First-principles data

A Ta atom (bonded to 5 N at 2.06 to 2.32 Å and 1 F at 2.21 Å; bonded to the added F; in the electrode's outer plane) at F on O's site (2.1 Å into the amorphous Al2O3 from the electrode's outer plane) in a stack of TaN(001)/a-Al₂O₃/TaN(001) stack with 4.8 extra O atoms per nm² was studied in LAK ΔSCF on r²SCAN geometries (remark: atoms' shifts narrowly missed their lab check; one small model of the interface; the stack has a lower, rebuilt form), where its Fermi-referenced Ta 4f binding energy of the solid minus the vacuum-referenced value for TaF₅ gas equals -11.19 eV and its Ta 4f core-level shift relative to the mean binding energy inside the defect-free electrode equals 0.45 eV.
A Ta atom (bonded to 4 O at 1.88 to 2.01 Å and 1 N at 2.15 Å; 2.3 Å into the amorphous Ta2O5 from the electrode's outer plane) in a stack of amorphous Ta2O5 between TiN(001) electrodes was studied in LAK ΔSCF on r²SCAN geometries (remark: atoms' shifts narrowly missed their lab check; one small model of the interface; a final state screened by an electron from the metal, up to 1 eV under the poorly screened one; the oxide's binding energies are probably too high), where its Fermi-referenced Ta 4f binding energy of the solid minus the vacuum-referenced value for TaF₅ gas equals -10.45 eV.